First-principles data

Formula & Space group & Case & Functional & Remark & Result \\
\hline
an antiparallel bilayer of SnSe2 on GaSe in AbbA AcB stacking & - & sites lettered from the bottom, anions in capitals, strained to a common lattice & optB86b-vdW & not checked against measurements; sensitive to the choice of valence shells & stacking energy relative to AbbA BaC 74.96 meV per unit cell; interlayer separation measured between the facing planes of atoms 3.810 Å \\
neutral B atom interacting with a neutral Cr atom in vacuum & - & lowest electronic state found, relative to the separate atoms & scalar-relativistic LDA & not checked against measurements & two-body interaction energy at 1.4 Å separation -0.445 eV; two-body interaction energy at 1.5 Å separation -1.409 eV; two-body interaction energy at 1.6 Å separation -1.879 eV \\
amorphous InGaZnO4 (cooled at 3 K/ps) & - & O atom (bonded to 3 In; 3.74 Å from the defect) at interstitial H (charge -1; as a hydroxyl; nearest metals Zn at 2.3 Å, Ga at 2.3 Å, In at 2.5 Å, Ga at 2.8 Å and In at 2.8 Å) & r2SCAN & not checked against measurements; a learned potential made the glass; it may ionize in a larger cell; metals trap two of the electrons, and in HSE06 such forms are almost never as stable as charge +1; without the cell's charged background, about 0.2 eV higher per unit of positive charge; with the core hole its sign may differ & O 1s binding energy shift in the initial-state approximation, relative to the O mean in the pristine film -0.57 eV; defect-induced initial-state shift in the O 1s binding energy of the same atom -0.11 eV \\
F substituting for one Ru atom in the top layer of the Al/Ru-terminated RuAl(110) surface & - & F relaxes off the site & RPBE on rescaled rev-vdW-DF2 geometries & the same calculation in rev-vdW-DF2 missed its lab check on pure metals & substitution energy ΔE$_{sub}$ (F source: HF gas minus 0.5 H$_{2}$, Ru sink: solid Ru) -0.51 eV; segregation energy E$_{seg}$ with respect to the same type of site at a depth of 4.2 Å (negative if this site is favoured) -3.27 eV \\
dissociative ionization of gas-phase SiCl$_{3}$Br by electron impact to give SiCl$_{3}$⁺ + Br + 2e⁻ & - & - & r²SCAN-D4//ωB97X-D3(BJ) & not checked against measurements & thermodynamic energy threshold E$_{thr}$ at 0 K 11.79 eV \\
iridium monosilicide & No. 62 & point defect N$_\text{i}$, most stable site, N next to 1 Si and 3 Ir & r2SCAN & - & smallest ħω of the three localized N modes in a rigid host lattice 65 meV; N vibrational energy ħω (middle of three modes, frozen host lattice) 80 meV; ħω_max of the three N modes (fixed host) 96 meV \\
addition reaction MoOF$_{4}$ + CH$_{3}$OH → Mo(CH$_{3}$O)(OH)F$_{4}$ in the gas phase & - & - & transition-state theory with Eckart tunneling on r²SCAN-D4//ωB97X-D3(BJ) (ωB97X-V for some structures) & not checked against measurements; may be far slower at low pressure & log10 of the high-pressure-limit rate constant (cm³ molecule⁻¹ s⁻¹) at 100 °C -21.5; log10 of the high-pressure-limit rate constant (cm³ molecule⁻¹ s⁻¹) at 200 °C -20.0; log10 of the high-pressure-limit rate constant (cm³ molecule⁻¹ s⁻¹) at 300 °C -19.0; log10 of the high-pressure-limit rate constant (cm³ molecule⁻¹ s⁻¹) at 400 °C -18.3 \\
molybdenum disilicide & No. 139 & free-standing 0.78 nm thick (001) film, 6 atomic layers, both faces Si-terminated and cut 1.29 Å above the next Mo layer & r2SCAN & this method missed its lab check on elements' work functions & WF 4.59 eV \\